Calculated properties

r²SCAN+rVV10 gives the reaction Si-O + H2 → Si-H + H-O of one molecule with one Si-O bond in boron-doped amorphous silica (4 B per 15 Si, Si30B8O72 supercell) (at one 1.63 Å bond picked for a low transition state and for a low product, with the attacked Si bonded to 4 O, and the leaving O to 1 B and 1 Si at an angle of 137° to the bond) (remark: barely checked against measurements; the glass is a bond-switching model; probably about 0.2 eV too low, to judge by coupled cluster on molecules) a ΔE‡ (relative to the separated gas molecule and glass) of 2.11 eV and a transition-state energy above the molecule's lowest state beside the bond of 2.04 eV. HSE06//r²SCAN+rVV10 gives H-capped 4H-SiC(000-1) with 12.2 H per nm² swapped for I (one H on every top C before exchange) (0.98 nm² cell) (remark: a rebuilt layer, which a real surface needn't reach; on the hexagonally stacked one of this polytype's two terraces; r2SCAN+rVV10 missed its lab check on level shifts) an E_HOMO of the slab's top half (vs. vacuum level) of -5.57 eV and a lowest unoccupied state in the upper half of the slab, referenced to the vacuum level of -3.69 eV. ωB97X-D3(BJ) gives the transition state of the gas-phase protolysis Pt(CH3)3Cp + CH3SH → Pt(CH3S)(CH3)2Cp + CH4 (singlet path) a bond-forming H···C distance of 1.47 Å and a H–C Mayer bond order (forming bond) of 0.34. DFT (r2SCAN) gives Mg on Al's site next to interstitial H in rhombohedral LaAlO3 (space group R-3c) (charge 0) (remark: such values missed their lab check, which had only other elements) an Al 2p XPS binding energy shift from the pristine host (initial-state approximation, one atom 4.2 Å away from the defect center) of -0.19 eV and an Al 2p XPS binding energy shift from the pristine host (initial-state approximation, one atom 4.6 Å away from the defect center) of -0.21 eV. DFT (r2SCAN) gives Be migration by the vacancy mechanism in W2C (space group P-31m) (on W's site, paired with a vacancy of W, rich limits set by the pure elements or spontaneous vacancies, ignoring other compounds) (remark: this method missed its lab check; diffusion in real samples may be far faster) an activation energy of diffusion with equilibrium vacancies, W-rich of 3.82 eV and an activation energy of diffusion with equilibrium vacancies, C-rich of 3.77 eV. DFT (r2SCAN) predicts that a Ga atom (bonded to 5 O; to 4 O without the defect; 2.81 Å from the defect) at interstitial H (charge +1; as a hydroxyl; nearest metals Ga at 2.3 Å, Ga at 2.8 Å, Ga at 2.9 Å, Zn at 2.9 Å and Ga at 3.1 Å) in amorphous gallium zinc oxide with an atomic Ga:Zn ratio of 5:1 (remark: such values missed their lab check; a learned potential made the glass) has a C_Q(⁷¹Ga) of -34.2 MHz and an asymmetry ηQ of the quadrupole coupling tensor of 0.79. optB86b-vdW on r²SCAN geometries predicts that K migration by the vacancy mechanism in TaSi2 (space group P6222) (on Si's site, paired with a vacancy of Si) (remark: the same calculation in r2SCAN missed its lab check) has an activation energy for diffusion with a frozen-in vacancy concentration of 0.59 eV. r²SCAN+rVV10//rev-vdW-DF2 predicts that the reaction CH3CH2CH* → CH3CH2C* + H* on Al/Cu-terminated θ-CuAl2(101) (remark: the same calculation in rev-vdW-DF2 missed its lab check) has an activation barrier relative to the adsorbed reactant of 1.11 eV. PBEsol ΔSCF on r²SCAN+rVV10 geometries gives an F atom (in F4W; bonded to W; one of 4 alike) of reacted WF6 (split into F4W (on N) and 2 × F (on Si)) on bare β-Si3N4(10-10) (coverage 0.76 per nm²) (remark: its lab check passed, but had no case like this; other products may be lower; less sure, as electrons probably drifted into a level that the hole pulls down) a F 1s binding energy (referenced to the vacuum level of the adsorbate-free surface, calibrated to one measured line) of 690.65 eV. HSE06 + one-dimensional multiphonon theory predicts that interstitial B in C (space group Fd-3m) (net spin 0 μB at charge +1 and 1 μB at charge 0, in a metastable form at charge +1) (remark: other routes probably dominate; such values missed their lab check badly, and real capture can be far faster) has a hole trapping cross-section at 300 K, direct multiphonon mechanism, trap charge 0 before capture of 9.8e-21 cm², a hole trapping cross-section at 150 K, direct multiphonon mechanism, trap charge 0 before capture of 7.7e-21 cm², a hole trapping cross-section at 450 K, direct multiphonon mechanism, trap charge 0 before capture of 2.1e-20 cm², a hole capture coefficient Cp at 300 K by direct multiphonon capture, initial charge state 0 of 1.5e-13 cm³/s and a thermal activation energy of σp near 300 K, hole capture by the defect in charge state 0 of 0.03 eV. binary-encounter-Bethe (BEB) theory on G0W0 levels//ωB97X-D3(BJ) gives gaseous CdI2 (name: cadmium diiodide) (remark: not checked against measurements) an electron-impact total ionization cross section (TICS) at 70 eV of 15.1 Å², an electron-impact total ionization cross section (TICS) at 100 eV of 14.0 Å², an electron-impact total ionization cross section (TICS) at 200 eV of 10.6 Å², an electron-impact total ionization cross section (TICS) at 500 eV of 6.08 Å² and an electron-impact total ionization cross section (TICS) at 1000 eV of 3.67 Å². ωB97M-V//r²SCAN+rVV10 gives the reaction Zn(OiPr)2* → Zn vacancy + Zn(OiPr)2(g) at a top Zn atom (originally bonded to 5 F) on (110) ZnF2 (1.65 nm² cell) (remark: not checked against measurements; a state may be metastable) a ΔE_des of the etch product of 4.38 eV.